First-principles data

Task: estimate the HSE result for Sr₂HfSnO₆ [C2/m].
Answer: computed widest gap near the Fermi level 5.888 eV and computed gap between filled and empty levels 5.888 eV

Q: What does PET-OMat-S (machine-learned potential) give for a neutral Si-site vacancy (VSi) in WMoSi₂ [P-6m2] (36-atom host supercell, chemical potentials taken from the elemental phases)?
A: The defect formation energy is 2.98 eV.

Q: What does PET-OMAD-S (machine-learned potential) give for a Mg substitutional on Na (MgNa) in NaCuO₂ [C2/m] (sublattice concentration 1/12)?
A: The substitution energy is -2.21 eV.

When Pd4Se (P-421c) is measured, a = 5.232, c = 5.647 Å (tetragonal) and the density is 10.74 g/cm³ (pycnometry).
Q: What does GGA-PBEsol give for Pd4Se [P-421c]?
A: The lattice constant a is 5.219 Å, the lattice constant c is 5.636 Å, the density is 10.92 g/cm³, the mean distance to the nearest neighbour is 2.454 Å and the shortest distance between two atoms is 2.454 Å.